First-principles data

At the transition-state theory on optB88-vdW//r²SCAN+rVV10 (no better than guessing on published processes) level, the initial uptake of tetrakis(dimethylamido)titanium with no inhibitor on bare Ru(0001) versus methylated amorphous SiO₂ (a model of SiOCH), with 2.8 Si-CH₃ and 1.4 OH per nm² (precursor at 10 Pa) (remark: r2SCAN+rVV10 missed its lab check on sticking probabilities; first steps on ideal surfaces, not a film's selectivity; one patch of a glass that a learned potential made; the slab may have a lower form; this approach missed its lab check on selectivity; uptake on Ru(0001) may be too high; uptake on SiOCH may be too high) shows a base-10 logarithm of the uptake rate on Ru(0001) relative to SiOCH at 150 °C of 0.0, a base-10 logarithm of the uptake rate on Ru(0001) relative to SiOCH at 250 °C of 0.0 and a base-10 logarithm of the uptake rate on Ru(0001) relative to SiOCH at 350 °C of 0.0.